First-principles data

NaTiO2 in C2/m, #12 by r²SCAN+U => mean atoms-in-molecules (AIM) basin volume for Na 7.7 Å3, mean atoms-in-molecules (AIM) basin volume for Ti 8.4 Å3, mean atoms-in-molecules (AIM) basin volume for O 14.0 Å3
Sr2Co(SeO3)3 in P-1 by r²SCAN+U => mean atoms-in-molecules (AIM) basin volume for Sr 17.1 Å3, mean atoms-in-molecules (AIM) basin volume for Co 9.6 Å3, mean atoms-in-molecules (AIM) basin volume for Se 16.1 Å3, mean atoms-in-molecules (AIM) basin volume for O 15.0 Å3
Cr4USe8 in R-3m, #166 by r2SCAN meta-GGA => mean atoms-in-molecules (AIM) basin volume for Cr 10.7 Å3, mean atoms-in-molecules (AIM) basin volume for U 21.0 Å3, mean atoms-in-molecules (AIM) basin volume for Se 29.8 Å3
In(SH)Se in Cmc21, #36 by r²SCAN+rVV10 => mean atoms-in-molecules (AIM) basin volume for In 17.3 Å3, mean atoms-in-molecules (AIM) basin volume for H 5.8 Å3, mean atoms-in-molecules (AIM) basin volume for Se 33.0 Å3, mean atoms-in-molecules (AIM) basin volume for S 28.1 Å3
BaMg2IrGe in P4/mmm, #123 by r2SCAN meta-GGA => mean atoms-in-molecules (AIM) basin volume for Ba 31.2 Å3, mean atoms-in-molecules (AIM) basin volume for Mg 9.6 Å3, mean atoms-in-molecules (AIM) basin volume for Ir 45.6 Å3, mean atoms-in-molecules (AIM) basin volume for Ge 27.3 Å3
SrHf4Te8 in C2/m, #12 by r²SCAN+rVV10 => mean atoms-in-molecules (AIM) basin volume for Sr 20.8 Å3, mean atoms-in-molecules (AIM) basin volume for Hf 15.2 Å3, mean atoms-in-molecules (AIM) basin volume for Te 43.9 Å3
CaScGa3 in Cmcm, #63 by r2SCAN meta-GGA => mean atoms-in-molecules (AIM) basin volume for Ca 14.2 Å3, mean atoms-in-molecules (AIM) basin volume for Sc 13.3 Å3, mean atoms-in-molecules (AIM) basin volume for Ga 26.1 Å3
Cs3KZn2Br8 in P-3m1, #164 by r²SCAN+rVV10 => mean atoms-in-molecules (AIM) basin volume for Cs 42.2 Å3, mean atoms-in-molecules (AIM) basin volume for K 19.4 Å3, mean atoms-in-molecules (AIM) basin volume for Zn 13.6 Å3, mean atoms-in-molecules (AIM) basin volume for Br 44.1 Å3
Sr4HgSn2 in R-3m, #166 by r2SCAN meta-GGA => mean atoms-in-molecules (AIM) basin volume for Sr 23.6 Å3, mean atoms-in-molecules (AIM) basin volume for Hg 37.6 Å3, mean atoms-in-molecules (AIM) basin volume for Sn 63.5 Å3
K4SrCl6 in R-3c by r²SCAN+rVV10 => mean atoms-in-molecules (AIM) basin volume for K 21.8 Å3, mean atoms-in-molecules (AIM) basin volume for Sr 17.4 Å3, mean atoms-in-molecules (AIM) basin volume for Cl 36.3 Å3
FeSb3(PO4)6 in R3, #146 by r²SCAN+U => mean atoms-in-molecules (AIM) basin volume for Fe 7.2 Å3, mean atoms-in-molecules (AIM) basin volume for Sb 8.5 Å3, mean atoms-in-molecules (AIM) basin volume for P 2.8 Å3, mean atoms-in-molecules (AIM) basin volume for O 15.7 Å3
Pt3Au5 in P2/m, #10 by r2SCAN meta-GGA => mean atoms-in-molecules (AIM) basin volume for Pt 17.0 Å3, mean atoms-in-molecules (AIM) basin volume for Au 16.6 Å3
Ba2InUO6 in I4/m, #87 by r²SCAN+U => mean atoms-in-molecules (AIM) basin volume for Ba 23.3 Å3, mean atoms-in-molecules (AIM) basin volume for In 11.4 Å3, mean atoms-in-molecules (AIM) basin volume for U 14.7 Å3, mean atoms-in-molecules (AIM) basin volume for O 14.1 Å3
MnFe in C2/m, #12 by r2SCAN meta-GGA => mean atoms-in-molecules (AIM) basin volume for Mn 12.7 Å3, mean atoms-in-molecules (AIM) basin volume for Fe 13.5 Å3
MgVRu2 in P4/mmm, #123 by r2SCAN meta-GGA => mean atoms-in-molecules (AIM) basin volume for Mg 5.1 Å3, mean atoms-in-molecules (AIM) basin volume for V 9.1 Å3, mean atoms-in-molecules (AIM) basin volume for Ru 21.1 Å3
Ac5Bi2O10Cl in C2/m, #12 by r2SCAN meta-GGA => mean atoms-in-molecules (AIM) basin volume for Bi 21.6 Å3, mean atoms-in-molecules (AIM) basin volume for Ac 22.9 Å3, mean atoms-in-molecules (AIM) basin volume for O 16.3 Å3, mean atoms-in-molecules (AIM) basin volume for Cl 31.4 Å3
TlPbAcBr6 in P42nm by r²SCAN+rVV10 => mean atoms-in-molecules (AIM) basin volume for Tl 32.4 Å3, mean atoms-in-molecules (AIM) basin volume for Pb 25.6 Å3, mean atoms-in-molecules (AIM) basin volume for Ac 26.0 Å3, mean atoms-in-molecules (AIM) basin volume for Br 44.0 Å3
Mg8CuGa2 in C2/m, #12 by r2SCAN meta-GGA => mean atoms-in-molecules (AIM) basin volume for Mg 8.6 Å3, mean atoms-in-molecules (AIM) basin volume for Cu 50.1 Å3, mean atoms-in-molecules (AIM) basin volume for Ga 48.9 Å3
Sr3UO6 (tristrontium uranate) in P21/c, #14 by r2SCAN meta-GGA => mean atoms-in-molecules (AIM) basin volume for Sr 17.1 Å3, mean atoms-in-molecules (AIM) basin volume for U 14.1 Å3, mean atoms-in-molecules (AIM) basin volume for O 16.0 Å3
Ti6InGa in Pm-3, #200 by r2SCAN meta-GGA => mean atoms-in-molecules (AIM) basin volume for Ti 14.4 Å3, mean atoms-in-molecules (AIM) basin volume for In 26.6 Å3, mean atoms-in-molecules (AIM) basin volume for Ga 24.2 Å3
Rb4La3AcTe8 in R-3m, #166 by r²SCAN+rVV10 => mean atoms-in-molecules (AIM) basin volume for Rb 30.3 Å3, mean atoms-in-molecules (AIM) basin volume for La 24.1 Å3, mean atoms-in-molecules (AIM) basin volume for Ac 27.5 Å3, mean atoms-in-molecules (AIM) basin volume for Te 54.5 Å3
Ba2AlSn2 in C2/m, #12 by r2SCAN meta-GGA => mean atoms-in-molecules (AIM) basin volume for Ba 31.7 Å3, mean atoms-in-molecules (AIM) basin volume for Al 20.9 Å3, mean atoms-in-molecules (AIM) basin volume for Sn 48.2 Å3
Sc3HfZr2N6 in C2/m, #12 by r2SCAN meta-GGA => mean atoms-in-molecules (AIM) basin volume for Sc 8.9 Å3, mean atoms-in-molecules (AIM) basin volume for Hf 10.8 Å3, mean atoms-in-molecules (AIM) basin volume for Zr 11.2 Å3, mean atoms-in-molecules (AIM) basin volume for N 13.3 Å3
CsGa(SeO3)2 in C2/m, #12 by r2SCAN meta-GGA => mean atoms-in-molecules (AIM) basin volume for Cs 36.3 Å3, mean atoms-in-molecules (AIM) basin volume for Ga 7.1 Å3, mean atoms-in-molecules (AIM) basin volume for Se 15.8 Å3, mean atoms-in-molecules (AIM) basin volume for O 15.1 Å3
ScMgB4 in Immm, #71 by r2SCAN meta-GGA => mean atoms-in-molecules (AIM) basin volume for Sc 9.3 Å3, mean atoms-in-molecules (AIM) basin volume for Mg 5.0 Å3, mean atoms-in-molecules (AIM) basin volume for B 11.2 Å3
LaHfNi2Al4 in Amm2, #38 by r2SCAN meta-GGA => mean atoms-in-molecules (AIM) basin volume for La 20.8 Å3, mean atoms-in-molecules (AIM) basin volume for Hf 17.4 Å3, mean atoms-in-molecules (AIM) basin volume for Ni 24.6 Å3, mean atoms-in-molecules (AIM) basin volume for Al 12.8 Å3
Mg30CrVO32 in P4/mmm, #123 by r²SCAN+U => mean atoms-in-molecules (AIM) basin volume for Mg 4.5 Å3, mean atoms-in-molecules (AIM) basin volume for Cr 9.2 Å3, mean atoms-in-molecules (AIM) basin volume for V 9.4 Å3, mean atoms-in-molecules (AIM) basin volume for O 14.0 Å3
Cs2InAcBr6 in P21/c by r²SCAN+rVV10 => mean atoms-in-molecules (AIM) basin volume for Cs 40.3 Å3, mean atoms-in-molecules (AIM) basin volume for In 30.9 Å3, mean atoms-in-molecules (AIM) basin volume for Ac 25.4 Å3, mean atoms-in-molecules (AIM) basin volume for Br 44.9 Å3
BaSn(IO3)6 in R3, #146 by r2SCAN meta-GGA => mean atoms-in-molecules (AIM) basin volume for Ba 25.1 Å3, mean atoms-in-molecules (AIM) basin volume for Sn 9.9 Å3, mean atoms-in-molecules (AIM) basin volume for I 16.2 Å3, mean atoms-in-molecules (AIM) basin volume for O 15.4 Å3
Hf6P2N in C2/m, #12 by r2SCAN meta-GGA => mean atoms-in-molecules (AIM) basin volume for Hf 16.5 Å3, mean atoms-in-molecules (AIM) basin volume for P 21.1 Å3, mean atoms-in-molecules (AIM) basin volume for N 11.8 Å3
Ag4Au2Sn in C2/m, #12 by r2SCAN meta-GGA => mean atoms-in-molecules (AIM) basin volume for Ag 17.5 Å3, mean atoms-in-molecules (AIM) basin volume for Au 21.1 Å3, mean atoms-in-molecules (AIM) basin volume for Sn 18.6 Å3
Tl3Pr3HfS8 in R-3m, #166 by r²SCAN+rVV10 => mean atoms-in-molecules (AIM) basin volume for Tl 31.0 Å3, mean atoms-in-molecules (AIM) basin volume for Pr 19.9 Å3, mean atoms-in-molecules (AIM) basin volume for Hf 12.7 Å3, mean atoms-in-molecules (AIM) basin volume for S 31.2 Å3